[r2SCAN+rVV10] antimonene on BiTeCl (remark: unreliable, as it has next to no gap): E_b = 9.83 meV Å⁻², interlayer spacing = 3.52 Å, interfacial dipole shift = -0.137 eV
[r2SCAN+rVV10] bilayer with CdPSe₃ on top of In2Se3-tet: E_b = 12.0 meV Å⁻², interlayer spacing = 3.53 Å, interfacial dipole shift = -0.0178 eV
[r2SCAN+rVV10] GaSe on MoSTe: E_b = 14.7 meV Å⁻², interlayer spacing = 3.75 Å, interfacial dipole shift = 0.0479 eV
[r2SCAN+rVV10] MoSeTe on PtSeTe: E_b = 15.6 meV Å⁻², interlayer spacing = 3.90 Å, interfacial dipole shift = -0.108 eV
[r2SCAN+rVV10] CH on Mo0.25W0.75Te2: E_b = 15.0 meV Å⁻², interlayer spacing = 3.06 Å, interfacial dipole shift = -0.0766 eV
[r2SCAN+rVV10] bilayer with MoTe₂ on top of GeSe: E_b = 20.2 meV Å⁻², interlayer spacing = 3.52 Å, interfacial dipole shift = -0.0841 eV
[r2SCAN+rVV10] bilayer with SnS on top of HfSe₃ (remark: unreliable, as it has next to no gap): E_b = 17.3 meV Å⁻², interlayer spacing = 3.47 Å, interfacial dipole shift = -0.0763 eV
[r2SCAN+rVV10] bilayer with SnSe on top of In2Se3-tet: E_b = 16.4 meV Å⁻², interlayer spacing = 3.38 Å, interfacial dipole shift = 0.0387 eV
[r2SCAN+rVV10] bilayer with WSSe on top of HfSe₂: E_b = 15.8 meV Å⁻², interlayer spacing = 3.51 Å, interfacial dipole shift = -0.0697 eV
[r2SCAN+rVV10] bilayer with PdS₂ on top of WSSe: E_b = 16.7 meV Å⁻², interlayer spacing = 3.33 Å, interfacial dipole shift = 0.0253 eV
[r2SCAN+rVV10] MgCl2 on WSeTe: E_b = 11.8 meV Å⁻², interlayer spacing = 3.69 Å, interfacial dipole shift = -0.112 eV
[r2SCAN+rVV10] bilayer with MoTe₂ on top of MoS₂: E_b = 17.5 meV Å⁻², interlayer spacing = 3.63 Å, interfacial dipole shift = -0.109 eV